First-principles data

hybrid DFT (HSE06) gives NiAgCu₂ [P4mm] an electronic DOS in a window of about ±0.2 eV centered on the Fermi energy of 0.322 states/eV per atom and a Fermi-surface average of vF of 7.696 10⁵ m/s.
DFT (r2SCAN) predicts that La₄CuAu₂Ge [Pmm2] has a shear sound speed (polycrystalline) of 1.242 km/s and a Debye temperature from elastic constants of 139.3 K.
PET-OMAD-S (machine-learned potential) predicts that Ru₃Al₅ [I4mm] has a K0 of 152 GPa.
hybrid DFT (HSE06) predicts that Cd₄Se₃Te [Pm] has an average distance from Se to its 4 nearest neighbors of 2.675 Å.
DFT (PBEsol) predicts that AgCuAl₂O₄ [P6̄m2] (biaxially strained by -3.6% in the (0001) plane) has a volume of 10 Å³/atom.
MACE-MPA-0 (machine-learned potential) predicts that SrZrN₂ [R3̄m] has a volume of 15 Å³/atom.
rVV10 gives ZrTiSe4 [P2/m] an avg. NN distance at the Se site (3 neighbors) of 2.657 Å.
vdW-DF2 predicts that LaSc₃ [P6̄m2] has a formation enthalpy of 0.1 eV atom⁻¹.
DFT (r2SCAN) gives B11 TiAu [P4/nmm] a shear sound speed (polycrystalline) of 2.367 km/s and a Debye temperature from elastic constants of 307.4 K.
HISS gives Ta₃Li₂ [I4/mmm] a volume of 18 Å³/atom.
DFT (r2SCAN) gives B4CO4 [I-4] (at 10 GPa) a cell length a of 5.644 Å, a c-axis lattice parameter of 3.647 Å, a density ρ of 3.409 g/cm³, a mean NN distance of 1.492 Å, a minimum first-shell distance around B of 1.485 Å and a d_max from B to its first coordination shell of 1.546 Å.
DFT (PBEsol) predicts that Sc2SbTe [P4/mmm] has a Debye temperature from elastic constants of 298.4 K.
PET-OMAD-S (machine-learned potential) gives CuSi₂P₃ [Imm2] (biaxially strained by -2% in the (100) plane) a mean κ_lat (T = 300 K) of 23.00 W/m·K and a κl,avg (300 K, no isotope scattering) of 23.37 W/m·K.
DFT (PBEsol) gives MgLu2HfO6 [R-3] a softest optical mode frequency at q = 0 (negative if unstable) of 109.3 cm^-1, a mean clamped-ion dielectric constant of 4.171, a mean κ_lat (T = 300 K) of 7.358 W/m·K, a phonon thermal conductivity perpendicular to the c-axis at 300 K of 9.202 W/m·K, a c-axis lattice thermal conductivity at 300 K of 3.671 W/m·K and a κl,avg (300 K, no isotope scattering) of 7.366 W/m·K.
DFT (PBEsol) gives V2MnFeRu4 [I4/mmm] a net magnetic moment μ of 0.8 μ_B/atom.
DFT-LDA predicts that Ga₇As₆N [I4̄m2] has a calculated band-gap energy of 0.0 eV.